| Crystal | Functional | Remark | Activation energy (E_a) relative to the adsorbed reactant state [eV] | Saddle-point energy with respect to the gaseous reactant [eV] |
|---|---|---|---|---|
| reaction RuCp2* → Ru(Cp)* + (Cp)* on Ru(10-11) | rev-vdW-DF2 | this method missed its lab check; the saddle is mainly another motion than the bond's breaking | 1.25 | -0.10 |